DFT results

When Cu2O (Pn-3m) is measured, the electron mass is 0.99 m_e (cuprite, polaron mass, before polaron correction). cuprite Cu2O was studied in RPBE, where its mean electron mass equals 0.94 m_e.
Within GGA-PBEsol, tetragonal ordered NaBr0.5Cl0.5 in No. 123 is found to have a mean electron mass of 0.34 m_e.
antifluorite Li2Te in Fm-3m was studied in mBJ, where its mean electron mass equals 0.39 m_e.
Within PBE+D3(BJ), CaF2 in Fm-3m is found to have a mean electron mass of 0.55 m_e.
rhombohedral CdCS3 in No. 167 was studied in GGA-PBEsol, where its mean electron mass equals 0.49 m_e.
Within non-SCC DFTB (tight binding), BN in F-43m (+1.2% uniaxial strain along [110]) is found to have a mean electron mass of 0.53 m_e.
cristobalite-type BPO4 in No. 82 ((100) plane strained biaxially by +2%) was studied in r²SCAN, where its mean electron mass equals 0.56 m_e.
Experimentally, ZnS (zincblende, F-43m) at ambient pressure has an electron mass of 0.34 m_e (average mass at zone centre). Within rSCAN, zinc-blende ZnS in F-43m (at 10 GPa) is found to have a mean electron mass of 0.21 m_e.
GaBP2 in P3m1 (+3.6% biaxial strain in the (0001) plane, other dimensions held) was studied in LDA (remark: doubtful), where its mean electron mass equals 0.34 m_e.
Experiment gives CdS (wurtzite, zincblende) at ambient pressure an electron mass of 0.21 m_e (300 K). Within LDA, zinc-blende CdS in F-43m (at 6 GPa) is found to have a mean electron mass of 0.11 m_e.
Within TPSS, AlBN2 in P-4m2 is found to have a mean electron mass of 0.41 m_e.
rock-salt CaS in No. 225 was studied in r²SCAN+rVV10, where its mean electron mass equals 0.42 m_e.
In experiments on GaAs0.75P0.25 (alloy, F-43m), the electron mass is 0.15 m_e (5.7e+18 carriers per cm³, 300 K, n-type, reflectivity and Faraday rotation). Within GGA-PBEsol, cubic ordered GaAs0.75P0.25 in No. 215 is found to have a mean electron mass of 0.05 m_e.
Within mBJ, fluorite CeO2 ((001) plane strained biaxially by +0.75%) (remark: doubtful) is found to have a mean electron mass of 4.31 m_e.
rhombohedral NaPCO in No. 160 was studied in GGA-PBEsol, where its mean electron mass equals 1.48 m_e.
hexagonal RbO in No. 194 was studied in GGA-PBEsol, where its mean electron mass equals 1.26 m_e.
Within WC, tetragonal AgCaTeF in No. 129 is found to have a mean electron mass of 0.22 m_e.
Within rSCAN, cubic perovskite CsCdF3 in Pm-3m (-1% biaxial strain in the (001) plane) is found to have a mean electron mass of 0.42 m_e.
Within optB88-vdW, monoclinic ordered Mg3Sb0.5As1.5 in No. 8 (remark: doubtful) is found to have a mean electron mass of 0.23 m_e.
delafossite GaCuO2 (+2.4% strain applied along the [0001] axis) was studied in LDA, where its mean electron mass equals 0.44 m_e.
In experiments on TiO2 (anatase, I41/amd) at ambient pressure, the electron mass is 1 m_e (smallest effective mass, slightly oxygen-deficient). Within LDA, anatase TiO2 in I41/amd (at 5 GPa) is found to have a mean electron mass of 0.49 m_e.
Experiment gives GaP (F-43m) an electron mass of 0.35 m_e (zincblende). zinc-blende GaP in No. 216 was studied in GGA-PBEsol, where its mean electron mass equals 0.32 m_e.
wurtzite AlN in No. 186 (-3% strain applied along the [1-100] axis) was studied in r²SCAN+D3(BJ), where its mean electron mass equals 0.31 m_e.
rock-salt NaF in No. 225 was studied in GGA-PBEsol, where its mean electron mass equals 0.56 m_e.
Within GGA-PBEsol, tetragonal ordered Zr0.5Hf0.5O2 in No. 88 is found to have a mean electron mass of 0.80 m_e.
tetragonal ZnCa2N2 in No. 139 was studied in PBE+D3(BJ), where its mean electron mass equals 1.20 m_e.
Within revPBE, Sc2AlN3 in I4/mmm (+4.5% uniaxial strain along [001]) is found to have a mean electron mass of 0.22 m_e.
Within GGA-PBEsol, NbN in I41md (remark: doubtful: the gap is so narrow that the bands may be inverted) is found to have a mean electron mass of 0.46 m_e.
delafossite AgInO2 in R-3m (+0.5% biaxial strain in the (0001) plane) was studied in GGA-PBE (remark: doubtful: the gap is so narrow that the bands may be inverted), where its mean electron mass equals 0.27 m_e.
cubic antiperovskite Ca3NSb (fixed Ca3NBi cell) was studied in GGA-PBEsol, where its mean electron mass equals 0.15 m_e.
MgAl2O4 spinel in Fd-3m (-3% uniaxial strain along [001]) was studied in PBE+D3(BJ), where its mean electron mass equals 0.38 m_e.
NaCl-type CaSe (4 GPa) was studied in LDA, where its mean electron mass equals 0.33 m_e.